1. MgZnO2(Pmc21):Nb_Zn 6.25%, 1.3×10²¹ cm⁻³, ordered alloy, periodic array of neutral dopants, at the undoped r2SCAN lattice, no spin-orbit coupling: TASK on r2SCAN geometries (remark: not checked against measurements) mean energy of the minority-spin Nb d level in the conduction band (above the valence band edge) 6.46 eV, bottom of the minority-spin Nb d level in the conduction band (above the valence band edge) 6.16 eV, top of the minority-spin Nb d level in the conduction band (above the valence band edge) 7.57 eV, filling of the minority-spin Nb d level in the conduction band 0.0 %, share on Nb of the minority-spin Nb d level in the conduction band 62 %